Simulation summary

Formula  Space group  System  Method  Result
ordered In₀.₃₇₅Al₀.₆₂₅P  R3m, #160  -  r2SCAN  lattice parameter a 3.984 Å; unit-cell parameter c 78.23 Å
Ti₃Cu₄ intermetallic  I4/mmm, #139  Bi_{Ti} (10-fold site), 1 of 15 replaced  r2SCAN  lattice parameter a 3.118 Å; unit-cell parameter c 20.12 Å; average distance from the dopant site to its 10 nearest neighbors 2.792 Å; lattice volume change on a per-atom basis 1.961 %
stannite-type CdCu₂GeTe₄  -  Ni_{Cd}, 1 of 4 replaced  r2SCAN  lattice parameter a 6.116 Å; unit-cell parameter c 11.95 Å; average distance from the dopant site to its 4 nearest neighbors 2.544 Å; lattice volume change on a per-atom basis -2.543 %
ruthenium copper oxide RuCuO₄  Pnc2, #30  Sn_{Ru}, 1 of 4 replaced  r2SCAN  lattice parameter a 4.934 Å; b-axis length 4.437 Å; unit-cell parameter c 5.615 Å; average distance from the dopant site to its 6 nearest neighbors 2.058 Å; lattice volume change on a per-atom basis 1.782 %